First-principles data

r²SCAN+U predicts that CaCoSi4O10 in Ccce (at 300 K) has a frequency at which the normalised accumulated lattice thermal conductivity reaches 50% of 121 cm^-1 and a frequency at which the normalised accumulated lattice thermal conductivity reaches 90% of 503 cm^-1.
r2SCAN predicts that LaCrO4(OH) in P21/c (at 300 K) has a frequency at which the normalised accumulated lattice thermal conductivity reaches 90% of 195 cm^-1.